Calculations on RbK2H2F (space group I4/mmm) (-0.75% (001) biaxial strain) with optB88-vdW yield a strain energy Es of 0.584 meV atom⁻¹ and a half-trace of the in-plane stress tensor (compression negative) of -0.412 GPa. With r2SCAN meta-GGA, we obtain for Na2LaBiS4 (space group P2/m) (+1.5% strain along the [100] axis, no transverse cell relaxation) a strain energy Es of 1.017 meV atom⁻¹ and a longitudinal stress in uniaxial tension (+) or compression (−) of 0.859 GPa. With SevenNet-0+D3(BJ) (machine-learned potential), we obtain for Ga4PAsSb2 (space group Pmm2) (-0.75% uniaxial strain along [010]) a strain energy Es of 0.220 meV atom⁻¹ and a longitudinal stress in uniaxial tension (+) or compression (−) of -0.401 GPa. Calculations on In2AlP2As (space group P3m1) (-1.5% (0001) biaxial strain) with PET-MAD-S 1.6 (machine-learned potential) yield a strain energy Es of 4.877 meV atom⁻¹ and a half-trace of the in-plane stress tensor (compression negative) of -2.164 GPa. Calculations on NaGeO6I (space group P312) (-3% (0001) biaxial strain) with r2SCAN meta-GGA yield a strain energy Es of 24.98 meV atom⁻¹ and a half-trace of the in-plane stress tensor (compression negative) of -11.04 GPa. Calculations on K2Li2ThO4 (space group C2/m) (-1.5% (001) biaxial strain) with r2SCAN meta-GGA yield a strain energy Es of 1.944 meV atom⁻¹ and a half-trace of the in-plane stress tensor (compression negative) of -1.113 GPa. With vdW-DF2, we obtain for ordered CdS0.4Se0.6 (space group R3m) (+1% (0001) biaxial strain) a strain energy Es of 1.135 meV atom⁻¹ and a half-trace of the in-plane stress tensor (compression negative) of 0.707 GPa. With PET-MAD-S 1.6 (machine-learned potential), we obtain for Ca2HfZrSbP3 (space group Pm) (+1% biaxial strain in the (001) plane, other dimensions held) a strain energy Es of 2.504 meV atom⁻¹ and a half-trace of the in-plane stress tensor (compression negative) of 1.731 GPa. With r2SCAN meta-GGA, we obtain for BaLaS2F (space group P4/nmm) (biaxially strained by +1% in the (100) plane, cell otherwise fixed) a strain energy Es of 1.973 meV atom⁻¹ and a half-trace of the in-plane stress tensor (compression negative) of 1.191 GPa. Calculations on ordered Ga0.75Al0.25P0.5As0.5 (space group P3m1) (under uniaxial strain of +0.8% in the [1-100] direction) with GFN1-xTB (tight binding) yield a strain energy Es of 0.392 meV atom⁻¹ and a longitudinal stress in uniaxial tension (+) or compression (−) of 0.716 GPa. Calculations on InSbS3 (space group Cmc21) (-1.2% uniaxial strain along [010]) with PET-OMat-S+D3(BJ) (machine-learned potential) yield a strain energy Es of 0.461 meV atom⁻¹ and a longitudinal stress in uniaxial tension (+) or compression (−) of -0.539 GPa. Calculations on ordered In0.25Ga0.5Al0.25As (space group Pmm2) (biaxially strained by +2.4% in the (100) plane, cell otherwise fixed) with SOGGA yield a strain energy Es of 13.07 meV atom⁻¹ and a half-trace of the in-plane stress tensor (compression negative) of 3.573 GPa.